First-principles data

| formula | symmetry | method | result |
|---|---|---|---|
| SrPtAs | P-6m2 | GGA-PBEsol | electronic DOS in a window of about ±0.2 eV centered on the Fermi energy 0.491 states/eV per atom; average Fermi velocity 5.856 10⁵ m/s; free-carrier plasma energy averaged over all directions 4.779 eV; unscreened plasma energy in the basal plane 5.630 eV; c-axis Drude plasma frequency 2.265 eV; ρ_0λ averaged over transport directions 14.89 10⁻¹⁶ Ω m² |
| In7Sn3 | C2/m | GGA-PBEsol | electronic DOS in a window of about ±0.2 eV centered on the Fermi energy 0.488 states/eV per atom |
| IrNi3 | Pm-3m | BLYP | electronic DOS in a window of about ±0.2 eV centered on the Fermi energy 1.752 states/eV per atom |
| CuBaF3 | Pm-3m | DFT-LDA | electronic DOS in a window of about ±0.2 eV centered on the Fermi energy 0.239 states/eV per atom |